crystal; case; theory; remark; quadrupole coupling eQVzz/h of ³⁵Cl [MHz]
α-Al₂O₃; Ga_Al–Cl_O complex, charge 0, spin 1/2, about C1 symmetry, nucleus: Cl with 3 Al at 2.13 to 2.23 Å and 1 Ga at 2.43 Å, part of the defect, 2.43 Å from the atom with the most spin; PBEsol on HSE06 geometries; "this charge is never the stable one; the sign means little, as η is near 1"; 13.7